Simulation summary

Task: estimate the PET-OMat-S (machine-learned potential) result for KTlGe2H6 [Pm].
Answer: volume 18.2 Å³/atom

Q: What does GFN1-xTB (tight binding) give for TiPt<sub>2</sub>SSe<sub>5</sub> [P3m1, #156] (+3% isotropic strain within the (0001) plane) (remark: doubtful: it relaxed to a cell whose proportions differ from the given one's by over 8%)?
A: The density of states within about 0.2 eV of the Fermi level is 1.239 states/eV per atom, the energy relative to the unstrained cell is 10.31 meV/atom and the mean in-plane stress, positive in tension is 2.952 GPa.

Q: What does rev-vdW-DF2 give for Sr<sub>4</sub>CaZn [P4/mmm, #123]?
A: The volume is 42.1 Å³/atom.

Q: What does PBEsol+DMFT give for CrCo<sub>2</sub>Sn [Fm-3m, #225]?
A: The largest lasting moment of a d shell in the paramagnet is 3.319 μB and the largest instantaneous moment of a d shell is 3.597 μB.

Task: estimate the PBEsol result for Li<sub>7</sub>Mg<sub>5</sub>Ni<sub>4</sub>Ag<sub>2</sub> [Cm, #8] (+1% isotropic strain within the (001) plane).
Answer: volume 15.0 Å³/atom

Task: estimate the r2SCAN result for delta-Pd<sub>2</sub>Al<sub>3</sub> (-1% [1-100] uniaxial strain).
Answer: lattice constant a 4.190 Å, lattice constant c 5.167 Å, density 6.167 g/cm³, mean distance to the nearest neighbour 2.527 Å, shortest distance from Al to its first shell of neighbours 2.522 Å and longest distance from Al to its first shell of neighbours 3.052 Å
In experiments on unstrained Pd2Al3 (δ, P-3m1), a = 4.227, c = 5.167 Å. In experiments on unstrained Pd2Al3 (P-3m1), the density is 6.132 g/cm³ (X-ray).

Task: estimate the optB88-vdW result for HfFe<sub>4</sub>Cu [F-43m, #216].
Answer: magnetic moment 1.16 μB/atom

Q: What does r2SCAN give for Pt<sub>5</sub>NiGe<sub>3</sub> [Amm2, #38]?
A: The longest distance from Ge to its first shell of neighbours is 2.991 Å.

Task: estimate the WC result for HfMnAu<sub>6</sub> [C2/m, #12].
Answer: density of states within about 0.2 eV of the Fermi level 0.409 states/eV per atom, spin polarisation near the Fermi level -14.36 % and largest spin moment on one atom 4.059 μB

Q: What does PBEsol give for Pd<sub>3</sub>Sn<sub>4</sub> [R-3m, #166]?
A: The density of states within about 0.2 eV of the Fermi level is 0.354 states/eV per atom.

Task: estimate the evGW@r²SCAN result for In<sub>2</sub>Ge<sub>2</sub>O<sub>5</sub> [P-3m1, #164].
Answer: calculated band gap 0.86 eV

Q: What does PBEsol give for YSiTe<sub>3</sub> [P-31m, #162]?
A: The electron effective mass is 0.43 m_e.

Q: What does HSE12s give for FeCu<sub>2</sub>Zn [P4/mmm, #123] (remark: doubtful: the run may have ended in a false, metastable or unconverged electronic or spin state)?
A: The density of states within about 0.4 eV of the Fermi level is 0.286 states/eV per atom and the largest spin moment on one atom is 3.583 μB.

Q: What does rev-vdW-DF2 give for Hf<sub>2</sub>TaS<sub>2</sub>Se<sub>4</sub> [P3m1, #156] (+0.8% [0001] uniaxial strain)?
A: The density of states within about 0.2 eV of the Fermi level is 0.322 states/eV per atom, the energy relative to the unstrained cell is 0.128 meV/atom and the uniaxial stress, positive in tension is 0.321 GPa.

Task: estimate the r²SCAN+rVV10 result for Ga<sub>2</sub>B<sub>4</sub>N<sub>5</sub>Sb [P3m1, #156].
Answer: calculated band gap 0.00 eV

Q: What does r²SCAN-L give for Pb3GeSi10 [R3m] (remark: doubtful: it includes the strain energy of another functional's geometry)?
A: The formation energy is 0.28 eV/atom.

Q: What does EAM (force field) give for NiW3 [Fm-3m]?
A: The volume is 15.1 Å³/atom.

Q: What does r2SCAN give for Ni<sub>3</sub>Ag<sub>6</sub>InSb [Cm, #8] (+1% [010] uniaxial strain)?
A: The volume is 16.2 Å³/atom.

Q: What does MACE-MPA-0 (machine-learned potential) give for PdCu<sub>4</sub>In [F-43m, #216]?
A: The lowest optical phonon at the zone centre (negative if imaginary) is 63.02 cm⁻¹.

Task: estimate the PBEsol result for Ti<sub>2</sub>P [Pnma, #62].
Answer: formation energy -1.17 eV/atom

Q: What does OFR2 give for HfMoCN [P3m1, #156] (remark: doubtful: it includes the strain energy of another functional's geometry)?
A: The formation energy is -0.59 eV/atom.

Q: What does HSE06 give for La3AuN3 [P4/mmm] (under uniaxial strain of +1.5% in the [100] direction)?
A: The volume is 18.4 Å³/atom.

Q: What does PET-OMat-S (machine-learned potential) give for Sc<sub>3</sub>Ni<sub>2</sub>Hg [P4/mmm, #123]?
A: The volume is 17.9 Å³/atom.

Task: estimate the r2SCAN result for WIr<sub>2</sub>Co [Cmcm, #63].
Answer: lattice constant a 5.418 Å, lattice constant b 9.333 Å, lattice constant c 4.289 Å, density 19.21 g/cm³, mean distance to the nearest neighbour 2.624 Å and shortest distance from W to another atom 2.625 Å

Q: What does rVV10 give for Mo2TaS6 [C2/m]?
A: The formation energy is -0.93 eV/atom.

Task: estimate the PBEsol result for Sc<sub>2</sub>Fe<sub>9</sub>Ga [P4/mmm, #123].
Answer: density of states within about 0.4 eV of the Fermi level 0.991 states/eV per atom, spin polarisation near the Fermi level -46.97 % and largest spin moment on one atom 2.357 μB

Task: estimate the PBEsol result for Sc<sub>2</sub>TiCu [P4/mmm, #123].
Answer: density of states within about 0.2 eV of the Fermi level 1.097 states/eV per atom and mean Fermi velocity 2.521 10⁵ m/s

Q: What does r2SCAN give for CdZnGeSe4 [I-4] (-4.5% biaxial strain in the (001) plane)?
A: The calculated band gap is 1.23 eV.

Task: estimate the HSE06 result for Ba<sub>2</sub>TaO<sub>4</sub> [I4/mmm, #139] (-1.6% [001] uniaxial strain).
Answer: volume 15.8 Å³/atom

Task: estimate the HSE06 result for Pb<sub>5</sub>MgSe<sub>6</sub> [C2/m, #12].
Answer: density 7.596 g/cm³, mean distance to the nearest neighbour 2.903 Å, lattice constant a 7.451 Å, lattice constant b 12.84 Å, lattice constant c 7.439 Å and β of the conventional cell 109.5 °

Q: What does CAM-B3LYP give for ordered Cs<sub>2</sub>AgAs<sub>0.5</sub>Sb<sub>0.5</sub> [Amm2, #38]?
A: The calculated smallest direct gap is 4.034 eV.

Task: estimate the PBEsol+SOC result for CaTiH5 [Imma].
Answer: magnetic moment 0.12 μB/atom